Sm<sub>2</sub>Au<sub>9</sub>Al<sub>3</sub>(11-2) in C2/c, No. 15; r²SCAN; surface energy: 1.15 J/m2
Ba<sub>3</sub>(AsO<sub>4</sub>)<sub>2</sub>(0001) in R-3m, No. 166; r²SCAN; surface energy: 0.51 J/m2
Sr3Mg2CdZn3Sb6 in P3m1, (01-13) surface; r²SCAN; surface energy: 0.36 J/m2
Li<sub>2</sub>Cd<sub>3</sub>GeTe<sub>3</sub>Se<sub>2</sub>S(011) in P1, No. 1; r2SCAN+rVV10; surface energy: 0.44 J/m2
Pt3Al4Si4 in Ibam, (031) surface; r²SCAN; surface energy: 1.01 J/m2
Ta<sub>2</sub>W<sub>3</sub>Si<sub>10</sub>(105) in I4/mmm, No. 139; r²SCAN; surface energy: 2.25 J/m2
YMgScS<sub>4</sub>(001) in Imma, No. 74; r²SCAN; surface energy: 0.63 J/m2
CdGaAlSiAs4 in P-421m, (110) surface; r²SCAN; surface energy: 0.71 J/m2